{"formula": "(100)-oriented MnP-type palladium monosilicide surface", "case": "11.2 Å film", "xc": "PBE", "average nearest-neighbour interatomic distance [Å]": 2.435, "vertical distance between the film's topmost and bottommost nuclei [Å]": 10.19, "minimum atomic pair distance r_min [Å]": 2.388}
{"formula": "D022 VNi3", "sg": "I4/mmm", "case": "(100) surface, 8.7 Å film", "xc": "PBEsol", "average nearest-neighbour interatomic distance [Å]": 2.413, "vertical distance between the film's topmost and bottommost nuclei [Å]": 6.910, "minimum atomic pair distance r_min [Å]": 2.389}
{"formula": "(010)-oriented HfO8TiW2 surface", "sg": "Cmmm", "case": "3.4 Å film", "xc": "PBEsol", "average nearest-neighbour interatomic distance [Å]": 1.941, "vertical distance between the film's topmost and bottommost nuclei [Å]": 2.506, "minimum atomic pair distance r_min [Å]": 1.925}
{"formula": "CdZnS2", "sg": "P3m1", "case": "(11-20) surface, 8.0 Å film", "xc": "PBE", "average nearest-neighbour interatomic distance [Å]": 2.361, "vertical distance between the film's topmost and bottommost nuclei [Å]": 6.628, "minimum atomic pair distance r_min [Å]": 2.272}
{"formula": "(110)-oriented β-yttrium disilicate surface", "case": "10.8 Å film", "xc": "PBE", "average nearest-neighbour interatomic distance [Å]": 1.748, "vertical distance between the film's topmost and bottommost nuclei [Å]": 9.696, "minimum atomic pair distance r_min [Å]": 1.627}
{"formula": "(110)-oriented CrCuInRu surface", "sg": "P4mm", "case": "6.8 Å film", "xc": "PBEsol", "remark": "not the ground state; doubtful", "average nearest-neighbour interatomic distance [Å]": 2.531, "vertical distance between the film's topmost and bottommost nuclei [Å]": 5.020, "minimum atomic pair distance r_min [Å]": 2.382}
{"formula": "AlTaO4 (aluminum tantalate)", "sg": "P2/c", "case": "(001) facet, 9.8 Å film", "xc": "r²SCAN", "average nearest-neighbour interatomic distance [Å]": 1.861, "vertical distance between the film's topmost and bottommost nuclei [Å]": 8.968, "minimum atomic pair distance r_min [Å]": 1.823}
{"formula": "corundum-type Ti2O3", "sg": "R-3c", "case": "(0001) surface, 9.3 Å film", "xc": "PBE", "average nearest-neighbour interatomic distance [Å]": 1.947, "vertical distance between the film's topmost and bottommost nuclei [Å]": 8.015, "minimum atomic pair distance r_min [Å]": 1.835}
{"formula": "(001)-oriented rock salt titanium carbide surface", "sg": "Fm-3m", "case": "17.2 Å film", "xc": "PBEsol", "average nearest-neighbour interatomic distance [Å]": 2.119, "vertical distance between the film's topmost and bottommost nuclei [Å]": 15.13, "minimum atomic pair distance r_min [Å]": 2.065}
{"formula": "MgO (magnesium oxide)", "sg": "Fm-3m", "case": "(110) facet, 10.5 Å film", "xc": "PBE", "average nearest-neighbour interatomic distance [Å]": 2.067, "vertical distance between the film's topmost and bottommost nuclei [Å]": 8.932, "minimum atomic pair distance r_min [Å]": 2.020}
{"formula": "(110)-oriented GeLaPt surface", "sg": "I41md", "case": "7.6 Å film", "xc": "PBE", "average nearest-neighbour interatomic distance [Å]": 2.677, "vertical distance between the film's topmost and bottommost nuclei [Å]": 6.089, "minimum atomic pair distance r_min [Å]": 2.446}
{"formula": "(101)-oriented PtS-type platinum(II) oxide surface", "case": "8.0 Å film", "xc": "PBEsol", "average nearest-neighbour interatomic distance [Å]": 1.999, "vertical distance between the film's topmost and bottommost nuclei [Å]": 6.561, "minimum atomic pair distance r_min [Å]": 1.958}
{"formula": "(11-20)-oriented B2NP surface", "sg": "R3m", "case": "5.8 Å film", "xc": "r²SCAN", "average nearest-neighbour interatomic distance [Å]": 1.573, "vertical distance between the film's topmost and bottommost nuclei [Å]": 5.440, "minimum atomic pair distance r_min [Å]": 1.433}
{"formula": "CdCl2-type NiI2", "sg": "R-3m", "case": "sheet, 2 layers", "xc": "rev-vdW-DF2", "remark": "not the ground state", "average nearest-neighbour interatomic distance [Å]": 2.722, "vertical height h between the lowest and highest atoms [Å]": 9.576, "mean interlayer spacing ⟨d⟩ [Å]": 6.547}
{"formula": "(010)-oriented LiSbSr surface", "sg": "Pnma", "case": "9.5 Å film", "xc": "LDA", "average nearest-neighbour interatomic distance [Å]": 2.846, "vertical distance between the film's topmost and bottommost nuclei [Å]": 9.142, "minimum atomic pair distance r_min [Å]": 2.680}
{"formula": "MoSTe", "sg": "P-3m1", "case": "sheet, 3 layers", "xc": "PBE+D3(BJ)", "average nearest-neighbour interatomic distance [Å]": 2.515, "vertical height h between the lowest and highest atoms [Å]": 16.36, "mean interlayer spacing ⟨d⟩ [Å]": 6.484}
{"formula": "BeZnSTe", "sg": "R3m", "case": "(11-20) surface, 3.9 Å film", "xc": "PBE", "average nearest-neighbour interatomic distance [Å]": 2.197, "vertical distance between the film's topmost and bottommost nuclei [Å]": 2.934, "minimum atomic pair distance r_min [Å]": 2.010}
{"formula": "Li3Cl2I", "sg": "I4/mmm", "case": "(100) surface, 7.8 Å film", "xc": "PBEsol", "average nearest-neighbour interatomic distance [Å]": 2.488, "vertical distance between the film's topmost and bottommost nuclei [Å]": 6.938, "minimum atomic pair distance r_min [Å]": 2.364}
{"formula": "TaSiC2", "sg": "P3m1", "case": "(11-20) surface, 9.6 Å film", "xc": "PBEsol", "average nearest-neighbour interatomic distance [Å]": 1.910, "vertical distance between the film's topmost and bottommost nuclei [Å]": 8.226, "minimum atomic pair distance r_min [Å]": 1.809}
{"formula": "alpha-germanium selenide", "case": "two-dimensional (2D) nanosheet, 2 layers", "xc": "rev-vdW-DF2", "average nearest-neighbour interatomic distance [Å]": 2.560, "vertical height h between the lowest and highest atoms [Å]": 8.148, "mean interlayer spacing ⟨d⟩ [Å]": 5.516}
{"formula": "(100)-oriented Mo2Nb surface", "sg": "Fmmm", "case": "4.8 Å film", "xc": "PBE", "average nearest-neighbour interatomic distance [Å]": 2.551, "vertical distance between the film's topmost and bottommost nuclei [Å]": 3.067, "minimum atomic pair distance r_min [Å]": 2.514}
{"formula": "MoReS4", "sg": "Cm", "case": "sheet, 1 layer", "xc": "PBE+D3(BJ)", "average nearest-neighbour interatomic distance [Å]": 2.390, "vertical height h between the lowest and highest atoms [Å]": 3.304, "lattice parameter a [Å]": 3.101, "unit cell dimension b [Å]": 5.493}
{"formula": "(11-20)-oriented ordered CdS0.2Te0.8 surface", "sg": "R3m", "case": "4.6 Å film", "xc": "PBE", "average nearest-neighbour interatomic distance [Å]": 2.696, "vertical distance between the film's topmost and bottommost nuclei [Å]": 2.967, "minimum atomic pair distance r_min [Å]": 2.485}
{"formula": "(100)-oriented CGe3Si2 surface", "sg": "Imm2", "case": "9.1 Å film", "xc": "LDA", "average nearest-neighbour interatomic distance [Å]": 2.037, "vertical distance between the film's topmost and bottommost nuclei [Å]": 8.143, "minimum atomic pair distance r_min [Å]": 1.770}
{"formula": "(11-20)-oriented N2TaW surface", "sg": "P3m1", "case": "9.1 Å film", "xc": "PBEsol", "average nearest-neighbour interatomic distance [Å]": 1.999, "vertical distance between the film's topmost and bottommost nuclei [Å]": 8.046, "minimum atomic pair distance r_min [Å]": 1.901}
{"formula": "(100)-oriented F2OPbSn surface", "sg": "Pmmn", "case": "8.0 Å film", "xc": "PBEsol", "average nearest-neighbour interatomic distance [Å]": 2.231, "vertical distance between the film's topmost and bottommost nuclei [Å]": 7.332, "minimum atomic pair distance r_min [Å]": 2.101}
{"formula": "β-brass (CuZn)", "sg": "Pm-3m", "case": "(110) facet, 12.4 Å film", "xc": "PBEsol", "average nearest-neighbour interatomic distance [Å]": 2.513, "vertical distance between the film's topmost and bottommost nuclei [Å]": 10.58, "minimum atomic pair distance r_min [Å]": 2.498}
{"formula": "(100)-oriented O6ScSr2V surface", "sg": "I4/m", "case": "5.5 Å film", "xc": "PBEsol", "average nearest-neighbour interatomic distance [Å]": 1.931, "vertical distance between the film's topmost and bottommost nuclei [Å]": 4.906, "minimum atomic pair distance r_min [Å]": 1.693}
{"formula": "Ag", "sg": "Fm-3m", "case": "(110) surface, 7.2 Å film", "xc": "PBEsol", "average nearest-neighbour interatomic distance [Å]": 2.802, "vertical distance between the film's topmost and bottommost nuclei [Å]": 5.593, "minimum atomic pair distance r_min [Å]": 2.796}
{"formula": "(010)-oriented AlLuN3Sc surface", "sg": "Imm2", "case": "4.5 Å film", "xc": "r²SCAN", "average nearest-neighbour interatomic distance [Å]": 2.104, "vertical distance between the film's topmost and bottommost nuclei [Å]": 2.533, "minimum atomic pair distance r_min [Å]": 2.008}
{"formula": "(111)-oriented CaF2-type cobalt disilicide surface", "case": "15.3 Å film", "xc": "PBEsol", "average nearest-neighbour interatomic distance [Å]": 2.288, "vertical distance between the film's topmost and bottommost nuclei [Å]": 13.62, "minimum atomic pair distance r_min [Å]": 2.269}
{"formula": "WCo", "sg": "P-6m2", "case": "(11-20) surface, 5.4 Å film", "xc": "PBEsol", "average nearest-neighbour interatomic distance [Å]": 2.447, "vertical distance between the film's topmost and bottommost nuclei [Å]": 3.688, "minimum atomic pair distance r_min [Å]": 2.411}